formula & symmetry & method & BSE binding energy of the lowest singlet exciton [eV] & energy of the first non-dark singlet exciton relative to the lowest singlet [meV] & singlet–triplet energy gap ΔE_ST [meV] \\
\hline
Rb3(CO3)F & R-3c & the Bethe-Salpeter equation (on r2SCAN's bands) & 2.227 & 1980 & 302.4 \\